First-principles data

r2SCAN meta-GGA gives CsLi2P (R-3m, no. 166) a formation energy per atom of -0.66 eV atom⁻¹. HSE06 hybrid DFT predicts that KNa2BiBr6 (R3, no. 146) ((0001) plane strained biaxially by +1.6%) (remark: without LO-TO splitting) has a highest optical phonon frequency at Γ of 160 cm-1. DFT (PBEsol) gives Fr5CuO2Te (P4/mmm, no. 123) ((110) plane strained biaxially by -2%) a min. optical phonon freq. at Γ (imag. as negative) of 23.69 cm-1. PET-OMat-S (machine-learned potential) predicts that WPtAl (P4/nmm, no. 129) has a formation energy per atom of -0.31 eV atom⁻¹. DFT (PBEsol) gives SrCaSn (F-43m, no. 216) a B_0 of 30 GPa. HSE06 hybrid DFT predicts that hexagonal La2O3 (P-3m1, no. 164) (+3.6% shear, axes [1-100] and [0001]) has a theoretical smallest direct gap of 5.411 eV. As measured, La2O3 (C-form, Ia-3) has an optical gap of 5.6 eV (film, onset of strong absorption, UV absorption edge). SevenNet-l3i5 (machine-learned potential) predicts that TaAlCu4 (F-43m) has a formation energy per atom of -0.06 eV atom⁻¹. TASK predicts that ScInN2 (P-4m2, no. 115) (-0.75% uniaxial deformation along [001]) has a theoretical smallest direct gap of 2.844 eV.